Formula, Case, Theory, Remark, Minimum bond distance r_min(Ru–Ru) [Å], max. Ru-Ru bond distance [Å], Bond length between surface Ru and adsorbate Al [Å]
clean (0001) surface of ruthenium, "surface Ru atom (bonded to 9 Ru, and to Al of the adsorbate; level with the adsorbate-free surface's top heavy atom) beside intact adsorbed AlEt3, surface concentration Γ = 0.99 nm⁻²", r2SCAN+rVV10, "partly dissociated, with a bond stretched by over 18%", 2.55, 2.85, 2.51